Computed values

According to r2SCAN, Y2FeAuC (No. 123) has a log moment slope with log volume of 1.01 and a hydrostatic bulk modulus of 109 GPa.